DFT results

amorphous HfO2 film on amorphous InGa3Zn2O8, O atom (bonded to 3 Ga at 1.93 to 2.04 Å; 3.7 Å from the defect's centre; 4.0 Å into the amorphous InGa3Zn2O8 from the other interface) at an O vacancy with added 2 H (charge +4; 6.2 Å into the amorphous InGa3Zn2O8 from the interface) in a stack
functional: r2SCAN ΔSCF on HSE06 geometries
remark: atoms' shifts narrowly missed their lab check; one small model of the interface; includes a wider rearrangement of the stack; atoms move off their sites; the passivant doesn't stay bonded at the defect
core-level O 1s binding-energy shift (relative to the mean line inside the amorphous InGa3Zn2O8 without the defect): 0.30 eV

amorphous In-Ga-Zn-O (In:Ga:Zn = 2:1:3), O atom (neighbours Zn at 1.98 Å (which has 4 O), In at 2.08 Å (5 O), Zn at 2.28 Å (5 O), In at 2.30 Å (5 O); 2.66 Å from the defect) at interstitial H (charge -1; as H on metal; nearest metals Zn at 1.6 Å, In at 1.9 Å, In at 3.1 Å, In at 3.3 Å and Zn at 3.5 Å)
functional: LAK ΔSCF on r2SCAN geometries
remark: not checked against measurements; a learned potential made the glass; usually not the lowest form at this charge; without the cell's charged background, about 0.2 eV higher per unit of positive charge
core-level O 1s binding-energy shift (relative to its element's mean in the defect-free film): -0.56 eV

fluorinated (-111) surface of monoclinic HfO2 with 18.3 F atoms per nm², O atom (bonded to Mo) of intact adsorbed MoOCl4, surface concentration Γ = 0.76 nm⁻²
functional: PBEsol ΔSCF on r2SCAN+rVV10 geometries
remark: not checked against measurements; the surface is metastable, as it has a lower form
core-level O 1s binding-energy shift (relative to O bonded to Mo in gaseous MoOCl4): -1.18 eV

a-Ga-Zn-O (cation ratio Ga:Zn = 1:2), O atom (neighbours Ga at 1.83 Å (which has 4 O), Zn at 1.88 Å (4 O), Zn at 1.92 Å (4 O); 3.75 Å from the defect) at an O vacancy (charge +2; the missing O was bonded to 1 Ga and 2 Zn; nearest metals Zn at 2.4 Å, Ga at 2.4 Å, Zn at 3.0 Å, Zn at 3.2 Å and Zn at 3.5 Å)
functional: LAK ΔSCF on r2SCAN geometries
remark: not checked against measurements; a learned potential made the glass; without the cell's charged background, about 0.2 eV higher per unit of positive charge
core-level O 1s binding-energy shift (relative to its element's mean in the defect-free film): -0.48 eV

nitrided SiO2 on the polar faces of 4H-SiC, O atom (bonded to 2 Si at 1.59 to 1.70 Å with an angle of 134°; 1.8 Å from the defect's centre; 2.1 Å into the amorphous SiO2 from the interface at the C face (000-1) of 4H-SiC) at an O vacancy (charge +2; 1.5 Å into the amorphous SiO2 from the interface at the C face (000-1) of 4H-SiC) in a stack
functional: PBEsol ΔSCF on HSE06 geometries
remark: atoms' shifts narrowly missed their lab check; one small model of the interface; a final state kept from drawing electrons into an empty level
core-level O 1s binding-energy shift (relative to the mean line inside the amorphous SiO2 without the defect): 1.70 eV
initial-state part of the O 1s shift (relative to the mean line inside the amorphous SiO2 without the defect): 2.49 eV
final-state (screening) part of the O 1s shift (relative to the mean line inside the amorphous SiO2 without the defect): -0.79 eV

HfSiO4/Si(001) stack, O atom (bonded to 2 Si at 1.68 to 1.78 Å and 1 Hf at 2.50 Å; 1.8 Å from the defect's centre; 0.3 Å into the amorphous HfSiO4 from the interface) at a Si dangling bond (backed by two Si and one O) (charge -1; 0.3 Å into the Si from the interface) in a stack
functional: PBEsol ΔSCF on HSE06 geometries
remark: atoms' shifts narrowly missed their lab check; one small model of the interface
core-level O 1s binding-energy shift (relative to the mean line inside the amorphous HfSiO4 without the defect): -0.59 eV
initial-state part of the O 1s shift (relative to the mean line inside the amorphous HfSiO4 without the defect): 0.30 eV
final-state (screening) part of the O 1s shift (relative to the mean line inside the amorphous HfSiO4 without the defect): -0.89 eV

(101)-oriented α-cristobalite SiO2 with a single-silanol surface concentration of 4.9 × 10¹⁴ cm⁻², O atom (in CHFeO2; bonded to C and Fe; accepting an H bond from O; one of 2 alike) of the adsorbed product of the step O-Fe(C5H5)* + HCOOH → O-Fe(O2CH)* + CpH (earlier: FeCp2 binds at O-H and loses Cp as CpH), surface concentration Γ = 0.61 nm⁻²
functional: r2SCAN ΔSCF on r2SCAN+rVV10 geometries
remark: not checked against measurements; the product may have lower forms; less sure, as electrons probably drifted into a level that the hole pulls down
core-level O 1s binding-energy shift (relative to O bonded to C in gaseous HCOOH): -0.86 eV
final-state (screening) part of the O 1s shift (relative to O bonded to C in gaseous HCOOH): -1.42 eV

amorphous ZrO2 film on amorphous SiO2, O atom (bonded to 1 H at 0.96 Å, 1 Si at 1.67 Å and 1 Zr at 2.28 Å; bonded to the added H; 1.6 Å into the amorphous SiO2 from the interface) at interstitial H (charge +1; 2.0 Å into the amorphous SiO2 from the interface) in a stack
functional: PBEsol ΔSCF on HSE06 geometries
remark: atoms' shifts narrowly missed their lab check; one small model of the interface; includes this model's interface dipole; not converged with the cell's size
core-level O 1s binding-energy shift (relative to the mean line inside the amorphous ZrO2 without the defect): 3.42 eV
initial-state part of the O 1s shift (relative to the mean line inside the amorphous ZrO2 without the defect): 1.67 eV

SiO2/Si(001) stack, O atom (bonded to 1 P at 1.64 Å and 1 Si at 1.64 Å with an angle of 152°; bonded to the added P; 0.7 Å into the Si from the interface) at a Si dangling bond (backed by two Si and one O) with P in place of the Si (charge 0; 1.1 Å into the Si from the interface) in a stack
functional: HSE06 ΔSCF
remark: atoms' shifts narrowly missed their lab check; one small model of the interface; includes this model's interface dipole
core-level O 1s binding-energy shift (relative to the mean line inside the amorphous SiO2 without the defect): -1.28 eV

bare anatase TiO2(101), O atom (bonded to C, and to Ti of the surface; accepting an H bond from O) of intact adsorbed hexafluoroacetylacetone (enol), coverage 0.86 per nm²
functional: HSE06 ΔSCF on r2SCAN+rVV10 geometries
remark: not checked against measurements; at best metastable, as a reacted form is lower
core-level O 1s binding-energy shift (relative to O bonded to C in gaseous Hhfac): -2.01 eV

bare Si0.5Ge0.5(100), with buckled dimers (p(2×2)), O atom (bonded to C) of intact adsorbed CO, coverage 0.82 per nm²
functional: HSE06 ΔSCF on r2SCAN+rVV10 geometries
remark: not checked against measurements; one random arrangement of the alloy; less sure, as electrons probably drifted into a level that the hole pulls down
core-level O 1s binding-energy shift (relative to O bonded to C in gaseous CO): -4.19 eV

orthorhombic Hf0.5Zr0.5O2 capacitor with W(001) electrodes and 6.0 excess oxygen atoms per nm², O atom (bonded to 1 W at 2.03 Å and 2 Zr at 2.12 to 2.15 Å; 3.1 Å from the defect's centre; 2.2 Å into the orthorhombic Hf0.5Zr0.5O2 from the electrode's outer plane that the polarization points towards) at N on O's site (in the electrode's outer plane that the polarization points towards) in a stack
functional: PBEsol ΔSCF on r2SCAN geometries
remark: atoms' shifts narrowly missed their lab check; one small model of the interface; the stack has a lower, rebuilt form; includes a wider rearrangement of the stack; atoms move off their sites
core-level O 1s binding-energy shift (relative to the same atom without the defect): 0.60 eV
initial-state part of the O 1s shift (relative to the same atom without the defect): 0.65 eV
final-state (screening) part of the O 1s shift (relative to the same atom without the defect): -0.05 eV

Si(001)/SiO2/Hf0.5Zr0.5O2 stack, O atom (bonded to 1 Si at 1.63 Å and 1 Hf at 1.97 Å with an angle of 142°; 0.8 Å from the defect's centre; 0.8 Å into the amorphous SiO2 from the SiO2/Hf0.5Zr0.5O2 interface nearest the channel's lower face) at an O vacancy (charge 0; 0.8 Å into the amorphous SiO2 from the SiO2/Hf0.5Zr0.5O2 interface nearest the channel's lower face) in a stack
functional: PBEsol ΔSCF on HSE06 geometries
remark: atoms' shifts narrowly missed their lab check; one small model of the interface; atoms move off their sites
core-level O 1s binding-energy shift (relative to the mean line inside the amorphous SiO2 on the channel's upper face without the defect): -1.02 eV
initial-state part of the O 1s shift (relative to the mean line inside the amorphous SiO2 on the channel's upper face without the defect): -0.23 eV
final-state (screening) part of the O 1s shift (relative to the mean line inside the amorphous SiO2 on the channel's upper face without the defect): -0.79 eV

amorphous InGaZnO4 (cooled at 270 K/ps), hydroxyl's O at interstitial H (charge -1; with two electrons trapped on metals)
functional: r2SCAN ΔSCF
remark: a learned potential made the glass; without the cell's charged background, about 0.2 eV higher per unit of positive charge; some sites may ionize in a larger cell; some sites aren't minima in HSE06; most sites include a lasting rearrangement of the glass; most sites are probably less stable than at charge +1
core-level O 1s binding-energy shift (relative to its element's mean in the defect-free film, mean over the 5 sites where it's bonded to 1 In and 2 Zn): 1.25 eV

amorphous Al2O3 film on amorphous In3GaZn2O8, O atom (bonded to 3 Al at 1.76 to 1.90 Å; 3.4 Å from the defect's centre; 3.4 Å into the amorphous Al2O3 from the interface) at an O vacancy (charge 0; 2.1 Å into the amorphous Al2O3 from the interface) in a stack
functional: HSE06 ΔSCF
remark: atoms' shifts narrowly missed their lab check; one small model of the interface
core-level O 1s binding-energy shift (relative to the mean line inside the amorphous Al2O3 without the defect): -0.61 eV

unfunctionalized (0001) face of hexagonal La2O3, O atom (bonded to H and C, and to La of the surface) of intact adsorbed acetic acid, surface concentration Γ = 0.83 nm⁻²
functional: r2SCAN ΔSCF on r2SCAN+rVV10 geometries
remark: its lab check passed, but had no case like this; the substrate's O line converged slowly; at best metastable, as a reacted form is lower; a little less sure, as it converged slowly
core-level O 1s binding-energy shift (relative to the substrate's own line): 3.81 eV
final-state (screening) part of the O 1s shift (relative to the substrate's own line): 1.74 eV

metal-insulator-metal stack (amorphous HfO2, Ti3AlC(001) electrodes), O atom (bonded to 1 Ti at 1.98 Å and 2 Hf at 2.02 to 2.06 Å; 4.1 Å from the defect's centre; 2.0 Å into the amorphous HfO2 from the electrode's outer plane) at O on C's site (2.0 Å into the electrode from the electrode's outer plane) in a stack
functional: PBEsol ΔSCF on r2SCAN geometries
remark: atoms' shifts narrowly missed their lab check; one small model of the interface; the stack's own moments are left out; the shift's zero is unsure by a few tenths of an eV
core-level O 1s binding-energy shift (relative to the mean line 3 to 5.5 Å from the metal in the amorphous HfO2 without the defect): -0.43 eV
initial-state part of the O 1s shift (relative to the mean line 3 to 5.5 Å from the metal in the amorphous HfO2 without the defect): -0.08 eV
final-state (screening) part of the O 1s shift (relative to the mean line 3 to 5.5 Å from the metal in the amorphous HfO2 without the defect): -0.35 eV

amorphous In-Ga-Zn-O (In:Ga:Zn = 2:1:2), O atom (neighbours Ga at 1.93 Å (which has 4 O), Ga at 1.93 Å (4 O), Zn at 2.00 Å (4 O), Zn at 2.05 Å (2 O); 2.86 Å from the defect) at an O vacancy with one H 2.2 Å away (charge -1; as H on metal; the missing O was bonded to 2 In and 1 Zn; the metals nearest to the vacant site are Zn at 1.7 Å, In at 2.0 Å, In at 2.4 Å, Zn at 2.9 Å and Ga at 3.5 Å)
functional: r2SCAN ΔSCF
remark: not checked against measurements; a learned potential made the glass; metals trap two of the electrons, and in HSE06 such forms are almost never as stable as charge +1; without the cell's charged background, about 0.2 eV higher per unit of positive charge
core-level O 1s binding-energy shift (relative to its element's mean in the defect-free film): 1.08 eV

amorphous Ga2O3, O atom (of a hydroxyl; neighbours Ga at 1.89 Å (which has 4 O), Ga at 2.05 Å (5 O); H at 0.985 Å; 0.99 Å from the defect) at interstitial H (charge -1; as a hydroxyl; nearest metals Ga at 2.3 Å, Ga at 2.3 Å, Ga at 2.4 Å, Ga at 2.5 Å and Ga at 2.9 Å)
functional: r2SCAN ΔSCF
remark: a learned potential made the glass; metals trap two of the electrons; includes a lasting rearrangement of the glass; without the cell's charged background, about 0.2 eV higher per unit of positive charge
core-level O 1s binding-energy shift (relative to its element's mean in the defect-free film): 1.00 eV

a-Ga-Zn-O (cation ratio Ga:Zn = 2:1), O atom (of a hydroxyl; neighbours Ga at 1.93 Å (which has 5 O), Zn at 2.18 Å (5 O), Zn at 2.24 Å (5 O); H at 0.971 Å; 0.97 Å from the defect) at interstitial H (charge +1; as a hydroxyl; nearest metals Ga at 2.3 Å, Zn at 2.6 Å, Zn at 2.6 Å, Ga at 3.0 Å and Zn at 3.3 Å)
functional: r2SCAN ΔSCF
remark: a learned potential made the glass; without the cell's charged background, about 0.2 eV higher per unit of positive charge
core-level O 1s binding-energy shift (relative to its element's mean in the defect-free film): 1.64 eV

amorphous In-Ga-Zn oxide (In:Ga:Zn = 1:3:6), O atom (of a hydroxyl; neighbours In at 2.10 Å (which has 5 O), Zn at 2.26 Å (5 O), In at 2.28 Å (5 O); H at 0.990 Å; 0.99 Å from the defect) at an O vacancy holding two H (charge +2; as one H on metal and a hydroxyl; the missing O was bonded to 3 In and 1 Zn; nearest metals In at 2.2 Å, In at 2.4 Å, Zn at 2.5 Å, In at 3.1 Å and In at 3.2 Å)
functional: r2SCAN ΔSCF
remark: a learned potential made the glass; without the cell's charged background, about 0.2 eV higher per unit of positive charge
core-level O 1s binding-energy shift (relative to its element's mean in the defect-free film): 1.13 eV

a-Ga-Zn-O (cation ratio Ga:Zn = 1:5), O atom (neighbours Ga at 1.82 Å (which has 3 O), Ga at 1.88 Å (4 O), Zn at 2.05 Å (4 O); 2.54 Å from the defect) at an O vacancy holding one H (charge +1; as H on metal; the missing O was bonded to 1 Ga and 3 Zn; nearest metals Ga at 1.8 Å, Zn at 2.1 Å, Zn at 2.6 Å, Zn at 2.8 Å and Ga at 3.2 Å)
functional: LAK ΔSCF on r2SCAN geometries
remark: not checked against measurements; a learned potential made the glass; without the cell's charged background, about 0.2 eV higher per unit of positive charge
core-level O 1s binding-energy shift (relative to its element's mean in the defect-free film): 0.62 eV

hafnium zirconium oxide (HfZrO4) (Pc), (Ta_Hf + Si_Hf) complex, polar orthorhombic phase, Hf and Zr in alternate (001) planes, charge -1, atom: O with 1 Ta at 1.93 Å, 2 Zr at 2.12 to 2.22 Å and 1 O at 2.44 Å, 1.9 Å from the defect
functional: r2SCAN ΔSCF
remark: such values missed their lab check
core-level O 1s binding-energy shift (relative to the same site in the perfect crystal): -0.65 eV
core-level O 1s binding-energy shift (relative to the mean over O's sites in the perfect crystal): -0.42 eV
initial-state part of the O 1s shift (relative to the same site in the perfect crystal): -0.40 eV
final-state (screening) part of the O 1s shift (relative to the same site in the perfect crystal): -0.25 eV

amorphous In-Ga-Zn-O (In:Ga:Zn = 3:2:1), O atom (neighbours Ga at 1.90 Å (which has 4 O), In at 2.28 Å (5 O), In at 2.34 Å (6 O), In at 2.35 Å (5 O); 2.48 Å from the defect) at an O vacancy (charge 0; the missing O was bonded to 4 In; nearest metals In at 1.7 Å, In at 2.1 Å, In at 2.1 Å, In at 2.3 Å and Ga at 3.3 Å)
functional: r2SCAN ΔSCF
remark: not checked against measurements; a learned potential made the glass
core-level O 1s binding-energy shift (relative to its element's mean in the defect-free film): -0.24 eV